First-principles data

Pd5Zn2Al (space group I4/mmm)
functional: PBEsol
volume: 14 Å^3/atom

monoclinic lanthanum yttrium scandium oxide LaY2ScO6(010) surface (space group Cm), slab thickness = 5.6 Å
functional: HSE06
calculated energy band gap: 3.8 eV

hexagonal cobalt molybdenum arsenide CoMoAs2(10-10) surface (space group P6_3/mmc), slab thickness = 5.9 Å
functional: HSE06
electronic density of states near the Fermi level (within about 0.2 eV): 0.378 states/eV per atom

rhombohedral rubidium sodium mercury bromide RbNaHg2Br6(11-20) surface (space group R-3), slab thickness = 10.7 Å
functional: PBEsol+D3
remark: doubtful: it includes the strain energy of another functional's geometry
γ_surf: 0.3 J/m²

monoclinic Ga2AlPAs2 (space group C2), Mg_Ga defect (next to 3 As and 1 P), 1 of 12 replaced
functional: optB86b-vdW
remark: doubtful: it includes the strain energy of another functional's geometry
energy of substitution: 0.5 eV

monoclinic sodium gold selenide NaAuSe2 (space group P2_1/c), neutral O_i defect, 32-atom simulation cell
functional: DD-RSH-CAM
calculated largest E_g near the Fermi energy: 1.635 eV
calculated energy separation between the highest filled and lowest empty states: 1.635 eV

monoclinic Zr2Ru3NiSiGe2 (space group Pm)
functional: r2SCAN
volume: 15 Å^3/atom

Sc4Ir2Au (space group R-3m), Nb substituting for Sc (11-fold site), 1 in 16
functional: r2SCAN
unit cell dimension a: 4.589 Å
lattice parameter c: 22.11 Å
average nearest-neighbor distance at the 11-coordinate dopant site: 2.974 Å
relative change in mean atomic volume: -0.174 %

A15 Mo3Pt
functional: LDA
electronic density of states near the Fermi level (within about 0.4 eV): 0.938 states/eV per atom

hexagonal manganese germanide Mn3Ge (space group P6_3/mmc), Ag_Ge defect, 16.7% Ag doping
functional: PBEsol+DMFT
largest long-lived d-shell local moment in the paramagnetic state: 1.556 μB
max. instantaneous d moment: 2.445 μB

monoclinic zirconium iron silicide Zr2FeSi2 (space group C2/m)
functional: PBEsol
electronic density of states near the Fermi level (within about 0.2 eV): 0.555 states/eV per atom
Hill shear modulus: 105.7 GPa
E_VRH: 262.4 GPa
ν_H: 0.242
polycrystalline longitudinal sound velocity: 7.056 km/s
shear sound speed (polycrystalline): 4.118 km/s

trigonal Sn3Bi12S20Cl (space group P31m)
functional: MS0
calculated largest E_g near the Fermi energy: 0.834 eV
calculated energy separation between the highest filled and lowest empty states: 0.000 eV

Ge4SSe3, Ga substituting for Ge (site 3 of 4) in a sheet, 1 in 16
functional: HISS
calculated largest E_g near the Fermi energy: 0.579 eV
highest spin moment of any atom: 0.263 μB

Ga4AlN3P2 (space group C2), (100) surface, 3.8 Å film
functional: optB88-vdW
E_vac − E_CBM: 4.7 eV

orthorhombic calcium scandium oxide (CaSc2O4) (space group Cmcm), Cd_Ca defect, 1 of 6 replaced
functional: r2SCAN+rVV10
energy of substitution: 4.3 eV

BaPbHgO2Br2 (space group Cm), (010) surface, 10.3 Å film
functional: r2SCAN+rVV10
IP: 5.4 eV

monoclinic nickel aluminum phosphide Ni2AlP(001) surface (space group P2_1/c), slab thickness = 7.8 Å
functional: r2SCAN+rVV10
electronic density of states near the Fermi level (within about 0.2 eV): 0.576 states/eV per atom

Mg10NiRh7Bi2 (space group I4/mmm), far pair
functional: r2SCAN+SOC
remark: doubtful: it includes the strain energy of another functional's geometry
pair binding energy (negative = bound): 0.019 eV

D03 Fe3Ga, Cu_Fe defect (next to 8 Fe), 1 of 24 replaced
functional: r2SCAN
unit cell dimension a: 5.796 Å
average nearest-neighbor distance at the 8-coordinate dopant site: 2.489 Å
relative change in mean atomic volume: 0.078 %

tetragonal Eu-Ga compound EuGa4 (space group I4/mmm)
functional: HSE06
remark: doubtful
electronic density of states near the Fermi level (within about 0.4 eV): 0.200 states/eV per atom

trigonal GaAl2N2P(11-20) surface (space group P3m1), slab thickness = 6.7 Å
functional: r2SCAN
γ_surf: 0.8 J/m²

CrIr5 (space group P4/mmm), Ru substituting for Ir (site 2 of 3), 1 in 45
functional: SevenNet-l3i5 (machine-learned potential)
energy of substitution: -0.1 eV

mitrofanovite Pt3Te4 (space group R-3m), Li_Pt defect (next to 3 Pt and 3 Te), 1 of 12 replaced
functional: r2SCAN+SOC
electronic density of states near the Fermi level (within about 0.4 eV): 0.363 states/eV per atom

PdSi3P2 (space group P1)
functional: WC
remark: doubtful: it includes the strain energy of another functional's geometry
formation energy from the elements: -0.3 eV atom⁻¹